First-principles data

Task: estimate the HSE result for $\mathrm{C_{O}}$ in baddeleyite-type hafnium oxide (O site in a shell of 3 Hf, mean radius 2.08 Å, charge states +1 and 0 with net moments of 1 μB and 0 μB respectively, the 0 state being metastable) (remark: it has rearranged away from the named sites; one charge is never the lowest (negative U); the carrier changes its orbital on the way; the host also self-traps holes; from an extrapolated curve; such barriers missed their lab check, and real ones can be far lower).
Answer: classical hole trapping barrier from configuration-coordinate potential energy curves, defect charge 0 before capture 1.09 eV

Q: What does ωB97M-V//ωB97X-D3(BJ) give for the AlI$_2$ + Br⁺ dissociation channel of isolated AlBrI$_2$⁺ (remark: not checked against measurements)?
A: The dissociation energy D_0 is 6.31 eV.

Q: What does r2SCAN ΔSCF on HSE06 geometries give for an O atom (bonded to 2 Si at 1.66 to 1.68 Å with an angle of 120°; 1.5 Å from the defect's centre; 0.3 Å into the Si from the interface) at a Si vacancy (charge 0; 1.0 Å into the Si from the interface) in a stack of (110)Si/SiO$_2$ structure (remark: atoms' shifts narrowly missed their lab check; one small model of the interface; atoms move off their sites)?
A: The O 1s chemical shift relative to the same atom in the absence of the defect is 0.22 eV.

Q: What does transition-state theory on r2SCAN+rVV10 give for the reaction O-SiMe3* + H2O2 → O-SiMe2(OMe)* + H2O (oxidant's insertion; following O-H* + SiMe3(NMe2) → O-SiMe3* + HNMe2; the grafted Si is bonded to one O of the surface) on low-cristobalite SiO$_2$(101) with 4.9 single silanol groups per square nanometre (in-plane supercell area 1.63 nm²) (remark: not checked against measurements)?
A: The log k (base 10, s⁻¹) referenced to the adsorbed state, T = 300 °C is 0.6 and the log k (base 10, s⁻¹) referenced to the adsorbed state, T = 400 °C is 2.2.

Q: What does RPBE on rescaled r2SCAN geometries give for an isolated 1.1 nm thick (111) slab of rhodium [Fm$\bar{3}$m] (5 atomic layers thick, top surface covered by an ordered hydrogen overlayer at 8 atoms nm⁻²) (remark: functionals differ widely on its moments)?
A: The DOS at E$_F$ per conductor atom is 1.63 states/(eV atom).

Q: What does r2SCAN ΔSCF give for an O atom (neighbours Ga at 1.83 Å (which has 4 O), Zn at 1.90 Å (3 O), Zn at 2.01 Å (4 O); 2.82 Å from the defect) at an O vacancy (charge 0; the missing O was bonded to 1 Ga and 3 Zn; nearest metals Zn at 1.5 Å, Ga at 1.7 Å, Zn at 2.0 Å, Zn at 3.1 Å and Zn at 3.2 Å) in amorphous Ga-Zn oxide (Ga:Zn = 1:2) (remark: not checked against measurements; a learned potential made the glass)?
A: The O 1s BE shift vs. mean O BE of the defect-free film is -0.92 eV.

Task: estimate the r2SCAN ΔSCF on r2SCAN+rVV10 geometries result for a C atom (bonded to 4 C) of intact adsorbed tBuCOOH on 0.25 ML O(hcp)/Ru(0001)-(2×2) (coverage 0.99 × 10¹⁴ cm⁻²) (remark: its lab check passed, but had no case like this; the hole is probably overscreened in this small cell).
Answer: C 1s BE (vs. E$_F$, one-point calibration to experiment) 285.61 eV

Q: What does ωB97M-V//ωB97X-D3(BJ) give for the reaction CoF$_2$Cl(g) + e⁻ → CoFCl⁺(g) + F(g) + 2e⁻ (remark: not checked against measurements)?
A: The 0 K thermochemical threshold energy is 13.76 eV.

Q: What does HSE06 on r2SCAN geometries give for an In atom (bonded to 6 O; 3.78 Å from the defect) at interstitial H (charge -1; as H on metal; nearest metals Ga at 1.6 Å, In at 2.5 Å, In at 2.5 Å, Zn at 2.6 Å and Ga at 2.6 Å) in low-density a-InGaZnO$_4$ (ρ = 5.53 g/cm³) (remark: such values missed their lab check, which had only other elements; a learned potential made the glass; usually not the lowest form at this charge)?
A: The ¹¹⁵In C_Q is 218 MHz.

Task: estimate the harmonic transition-state theory on RPBE//rev-vdW-DF2 result for the reaction SiH3F* → SiH3* + F* on Si-terminated Mo5Si3(110) (remark: it probably has a faster way to split).
Answer: log10 of the forward rate constant in s⁻¹ at 200 °C -1.4, log10 of the forward rate constant in s⁻¹ at 300 °C 1.1, log10 of the forward rate constant in s⁻¹ at 400 °C 2.9, 300 °C reverse rate constant per site at unit coverages, log10(k/s⁻¹) -0.2 and log10 of the reactive sticking probability at 300 °C -10.1

Q: What does ωB97X-D3(BJ) give for the reactant-complex minimum on the gas-phase potential energy surface for Al(CH$_3$)$_3$ + cyclo[NHSiH$_2$NHSiH$_2$] → Al(NHSiH$_2$NHSiH$_2$CH$_3$)(CH$_3$)$_2$ (singlet; second reactant: a molecular model of a silazane ring of two Si; surface modeled: silicon nitride) (remark: a structure keeps a stray imaginary mode)?
A: The ΔS with respect to the free reactants at 298 K and 1 bar is -171.3 J/(mol K).

Q: What does ωB97M-V//r2SCAN+rVV10 give for (dimethylamino)trimethylsilane adsorbed on Si0.5Ge0.5(100), with OH on each dimer's Si and H on its Ge, on alternate sides of the row (1.22 nm² cell) (remark: not checked against measurements; one random arrangement of the alloy)?
A: The ΔE$_{ads}$ for the molecularly adsorbed state (negative = stable) is -0.83 eV.